Within HSE06 on r²SCAN geometries, an O atom (bonded to 1 Ga and 2 Zn; 2.85 Å from the defect) at interstitial H (charge -1; as H on metal; nearest metals Ga at 1.6 Å, Ga at 2.4 Å, Zn at 3.0 Å, Zn at 3.2 Å and Zn at 3.3 Å) in amorphous ternary oxide containing gallium and zinc in a mole ratio of 1 to 2 (remark: such values missed their lab check; a learned potential made the glass; usually not the lowest form at this charge; includes a lasting rearrangement of the glass; the sign means little, as η is near 1) is found to have a C_Q(¹⁷O) of 4.96 MHz. Within HSE06 on r²SCAN geometries, an O atom (bonded to 4 Zn at 1.95 to 2.02 Å) in amorphous ternary oxide containing indium and zinc in a mole ratio of 1 to 3 (non-defective cell, melt-quench realization 7) (remark: such values missed their lab check; a learned potential made the glass) is found to have a C_Q(¹⁷O) of -1.62 MHz. An O atom (bonded to 3 In and 1 Ga; 3.62 Å from the defect) at interstitial H (charge -1; as H on metal; nearest metals In at 1.7 Å, In at 2.1 Å, In at 2.9 Å, Ga at 3.0 Å and In at 3.6 Å) in amorphous ternary oxide containing indium and gallium in a mole ratio of 3 to 1 was studied in r2SCAN (remark: such values missed their lab check; a learned potential made the glass; usually not the lowest form at this charge; includes a lasting rearrangement of the glass), where its C_Q(¹⁷O) equals 2.72 MHz and its EFG asymmetry parameter η equals 0.64. An O atom (bonded to 2 In and 2 Zn; 3.07 Å from the defect) at an O vacancy holding one H (charge -1; as H on metal; the missing O was bonded to 1 In and 3 Zn; nearest metals Zn at 1.8 Å, Zn at 2.0 Å, Zn at 2.2 Å, In at 2.7 Å and Zn at 3.0 Å) in amorphous ternary oxide containing indium and zinc in a mole ratio of 1 to 5 was studied in HSE06 on r²SCAN geometries (remark: such values missed their lab check; a learned potential made the glass; it may ionize in a larger cell; metals trap two of the electrons, and in HSE06 such forms are almost never as stable as charge +1; includes a lasting rearrangement of the glass), where its C_Q(¹⁷O) equals 2.18 MHz. An O atom (bonded to 2 In and 1 Ga; 2.55 Å from the defect) at an O vacancy (charge 0; the missing O was bonded to 3 In and 1 Ga; nearest metals In at 1.7 Å, In at 2.3 Å, Ga at 2.5 Å, Ga at 2.8 Å and In at 2.8 Å) in amorphous In-Ga-Zn-O (In:Ga:Zn = 2:3:1) was studied in r2SCAN (remark: such values missed their lab check; a learned potential made the glass), where its C_Q(¹⁷O) equals 4.61 MHz and its EFG asymmetry parameter η equals 0.55. An O atom (bonded to 2 In and 2 Zn at 1.97 to 2.30 Å) in amorphous In-Ga-Zn-O (In:Ga:Zn = 2:1:2) (non-defective cell, melt-quench realization 5) was studied in r2SCAN (remark: such values missed their lab check; a learned potential made the glass), where its C_Q(¹⁷O) equals -1.51 MHz and its EFG asymmetry parameter η equals 0.43. Within HSE06 on r²SCAN geometries, an O atom (bonded to 4 In; 2.95 Å from the defect) at an O vacancy (charge 0; the missing O was bonded to 4 In; nearest metals In at 1.8 Å, In at 1.9 Å, In at 1.9 Å, In at 3.6 Å and In at 3.7 Å) in amorphous In-Ga-Zn-O (In:Ga:Zn = 5:1:3) (remark: such values missed their lab check; a learned potential made the glass) is found to have a C_Q(¹⁷O) of 3.50 MHz. An O atom (bonded to 2 Ga and 1 Zn; 3.78 Å from the defect) at an O vacancy with one H 2.6 Å away (charge -1; as H on metal; the missing O was bonded to 3 Ga; the metals nearest to the vacant site are Ga at 1.4 Å, Ga at 1.6 Å, Ga at 2.2 Å, Ga at 3.4 Å and Zn at 3.4 Å) in amorphous Ga-Zn oxide (Ga:Zn = 2:1) was studied in r2SCAN (remark: such values missed their lab check; a learned potential made the glass; metals trap two of the electrons), where its C_Q(¹⁷O) equals 5.10 MHz and its EFG asymmetry parameter η equals 0.66. Within r2SCAN, an O atom (bonded to 2 Ga and 1 Zn; 2.73 Å from the defect) at interstitial H (charge +1; as a hydroxyl; nearest metals Zn at 2.4 Å, Ga at 2.4 Å, Zn at 2.4 Å, Ga at 2.6 Å and Zn at 3.0 Å) in amorphous ternary oxide containing gallium and zinc in a mole ratio of 1 to 1 (remark: such values missed their lab check; a learned potential made the glass; the sign means little, as η is near 1) is found to have a C_Q(¹⁷O) of 4.90 MHz and an EFG asymmetry parameter η of 0.98. An O atom (bonded to 4 In at 2.12 to 2.26 Å) in amorphous In-Zn oxide (In:Zn = 2:1) (defect-free, quenched sample 7) was studied in HSE06 on r²SCAN geometries (remark: such values missed their lab check; a learned potential made the glass), where its C_Q(¹⁷O) equals -0.76 MHz. An O atom (bonded to 3 In at 2.07 to 2.09 Å) in amorphous ternary oxide containing indium and gallium in a mole ratio of 1 to 1 (non-defective cell, melt-quench realization 8) was studied in r2SCAN (remark: such values missed their lab check; a learned potential made the glass), where its C_Q(¹⁷O) equals 5.27 MHz and its EFG asymmetry parameter η equals 0.34. Within r2SCAN, an O atom (bonded to 3 Ga at 1.87 to 1.94 Å) in amorphous ternary oxide containing gallium and zinc in a mole ratio of 5 to 1 (non-defective cell, melt-quench realization 7) (remark: such values missed their lab check; a learned potential made the glass) is found to have a C_Q(¹⁷O) of 4.89 MHz and an EFG asymmetry parameter η of 0.43. An O atom (bonded to 2 In and 1 Ga; to 2 In and 2 Ga without the defect; 3.89 Å from the defect) at an O vacancy holding one H (charge -1; as H on metal; the missing O was bonded to 2 Ga and 1 Zn; nearest metals Ga at 1.5 Å, Ga at 1.6 Å, Zn at 2.0 Å, Ga at 3.5 Å and Zn at 3.5 Å) in amorphous In-Ga-Zn oxide (In:Ga:Zn = 1:3:2) was studied in r2SCAN (remark: such values missed their lab check; a learned potential made the glass; metals trap two of the electrons, and in HSE06 such forms are almost never as stable as charge +1; the sign means little, as η is near 1), where its C_Q(¹⁷O) equals -3.49 MHz and its EFG asymmetry parameter η equals 0.99. Within r2SCAN, an O atom (bonded to 4 Zn at 1.95 to 2.12 Å) in amorphous In-Zn oxide (In:Zn = 1:2) (defect-free, quenched sample 7) (remark: such values missed their lab check; a learned potential made the glass) is found to have a C_Q(¹⁷O) of 4.57 MHz and an EFG asymmetry parameter η of 0.12. Within r2SCAN, an O atom (bonded to 3 Ga; 3.24 Å from the defect) at interstitial H (charge -1; as H on metal; nearest metals Ga at 1.6 Å, Ga at 2.5 Å, Ga at 3.0 Å, Ga at 3.2 Å and Ga at 3.3 Å) in amorphous Ga2O3 (remark: such values missed their lab check; a learned potential made the glass; usually not the lowest form at this charge; includes a lasting rearrangement of the glass) is found to have a C_Q(¹⁷O) of 5.35 MHz and an EFG asymmetry parameter η of 0.49. An O atom (bonded to 3 In; 2.75 Å from the defect) at an O vacancy (charge +2; the missing O was bonded to 3 In; nearest metals In at 2.3 Å, In at 2.4 Å, In at 2.8 Å, In at 3.6 Å and In at 3.6 Å) in amorphous In-Ga-Zn-O (In:Ga:Zn = 4:1:1) was studied in r2SCAN (remark: such values missed their lab check; a learned potential made the glass; includes a lasting rearrangement of the glass), where its C_Q(¹⁷O) equals 4.56 MHz and its EFG asymmetry parameter η equals 0.67.